monoclinic YTa(PO₄)₂(SO₄) [Cc]
functional: r2SCAN
electronic permittivity by r2SCAN: 2.76

A15 Nb₃Bi(321) surface
functional: r2SCAN
surface energy: 1.89 J/m²

cubic intermetallic MgPd₂In₃ [Fd3̄m]
functional: r2SCAN
volume: 19.3 Å³ per atom

hexagonal intermetallic LaMgGa [P6̄2m]
functional: r2SCAN
formation energy: -0.55 eV per atom

cubic intermetallic PdPt₆Cu [Fm3̄m]
functional: r2SCAN
bulk modulus: 250 GPa

tetragonal cesium copper oxide (CsCuO) [I4/mmm]
functional: HSE06
calculated least direct gap: 2.47 eV
calculated band gap with spin-orbit coupling: 2.46 eV

Na2NiCrF7 [Imma]
functional: r²SCAN+U
density: 3.55 g/cm³
energy above competing phases: 2 meV/atom

Pd3AuGa4 [R3]
functional: r2SCAN
bulk modulus: 138 GPa

tetragonal scandium titanium cobalt boride (Sc₂TiCo₅B₂) [P4/mbm]
functional: PBEsol
density: 6.79 g/cm³
energy above competing phases: -32 meV/atom
states at Fermi level: 0.29 per eV per atom

tetragonal strontium nickel tungstate
functional: r²SCAN+U+rVV10
density: 7.01 g/cm³
energy above competing phases: -35 meV/atom
measured: Sr2NiWO6 (tetragonal double perovskite, I4/m): density 6.97 g/cm³ (powder, nanostructure, 292 K, X-ray density, nanocrystalline, 49 nm crystallites, XRD Rietveld refinement)

monoclinic intermetallic LiCu₄₇Sn₁₆ [Cm], dilute Li solute
functional: r2SCAN
heat of solution of the dopant: -0.57 eV
heat of solution of the dopant at saturation: 0.23 eV
change of volume by one atom of the dopant: 0.9 Å³
binding energy of the dopant with a vacancy: 0.02 eV

orthorhombic scandium selenide (Sc₅Se₃) [Pnma], (110) surface plane
functional: r2SCAN
surface energy: 0.91 J/m²

orthorhombic intermetallic MnCo₃ [Pmmn]
functional: r2SCAN
formation energy: 0.07 eV per atom

triclinic RbSbF₅(001) surface [P1]
functional: r²SCAN+rVV10
remark: perhaps lowered by a distortion
surface energy: 0.34 J/m²

cubic BaSrCaMoO₆ [F4̄3m]
functional: r²SCAN+rVV10
density-of-states mass of the electrons: 2.46 mₑ
density-of-states mass of the holes: 7.12 mₑ
electrons' least distance to the next band, among the states near their edge: 0.78 eV
electron mass in the lightest direction: 0.95 mₑ
electron mass in the heaviest direction: 0.95 mₑ
distance from the electrons' edge to the other spin's: 0.00 eV

hexagonal intermetallic CoIr₃ [P6₃/mmc]
functional: r2SCAN
formation energy: 0.05 eV per atom

monoclinic potassium metathiosilicate (K₂SiS₃) [C2/m]
functional: derived from HSE06, and from the study of self-trapping (r²SCAN, with the carrier's self-interaction removed), with any spin-orbit correction
calculated band gap, with any spin-orbit shift, less the depth of the self-trapped hole's level: 2.59 eV

rhombohedral nickel manganese sulfide (Ni₇MnS₁₆) [R3̄]
functional: r2SCAN
shear modulus: 65 GPa
Young's modulus: 157 GPa

triclinic cadmium pyrophosphate (Cd₂P₂O₇) [P1̄]
functional: r2SCAN
net magnetic moment: 0.00 μB per atom

tetragonal intermetallic Tb₂Ni₂Sn [P4/mbm]
functional: r²SCAN+rVV10
volume: 19.4 Å³ per atom

monoclinic LaAsO₃ [P2₁/m]
functional: r²SCAN+rVV10
electrons' distance to the next band at their edge: 1.02 eV
holes' least distance to the next band, among the states near their edge: 0.11 eV
hole mass in the lightest direction: 0.68 mₑ
hole mass in the heaviest direction: 9.68 mₑ
distance from the holes' edge to the other spin's: 0.00 eV
holes' distance to the next band at their edge: 0.64 eV

Zr2WSi2 [P4/mbm]
functional: r2SCAN
shear modulus: 117 GPa
Young's modulus: 289 GPa

PrPt2In6Sn [I4/mmm], (116) surface
functional: RPBE
work function: 3.93 eV

AgCu2AsS4 [I-42m], (001) surface
functional: r2SCAN
surface energy: 0.37 J/m²